Calculated properties

We ran r2SCAN + transition-state theory with a kT/h prefactor on a Si dangling bond (backed by two Si and one O) near the interface of HfSiO4 on Si(001) (0.7 Å into the Si from interface 1, the upper (001) face of Si against HfSiO4, total charge +1, reaction: Si-H + H on an anion → bare Si + H2) (remark: one path at one site in one model; the same calculation in HSE06 missed its lab check) and found that its log10 of the reverse-reaction rate per second with zero-point vibrational energy correction, 125 °C is 10.6 and its log10 of the reverse-reaction rate per second with zero-point vibrational energy correction, 400 °C is 11.8. We ran r2SCAN + transition-state theory with a kT/h prefactor on C_2O≡Si• near the interface of SiO$_{2}$ on 3C-SiC(001) (0.8 Å into the 3C-SiC from interface 1, total charge 0, reaction: Si• + H2O → Si-OH + H) (remark: one path at one site in one model; the bonds that change differ from those named; a higher saddle may be missing; more than one step, with one saddle converged; the products have a lower arrangement; not checked against measurements) and found that its log10 of the reverse-reaction rate per second with zero-point vibrational energy correction, 125 °C is 5.0 and its log10 of the reverse-reaction rate per second with zero-point vibrational energy correction, 400 °C is 8.5. We ran r2SCAN + transition-state theory with a kT/h prefactor on a Si dangling bond (backed by three O) near the interface of SiO2 on Si0.75Ge0.25(001) strained to Si (3.6 Å into the amorphous SiO2 from interface 2, total charge 0, reaction: Si-H + NH3 → Si-NH2 + H2) (remark: one path at one site in one model; the products have a lower arrangement; not checked against measurements) and found that its log10 of the reverse-reaction rate per second with zero-point vibrational energy correction, 125 °C is -8.6 and its log10 of the reverse-reaction rate per second with zero-point vibrational energy correction, 400 °C is 0.4.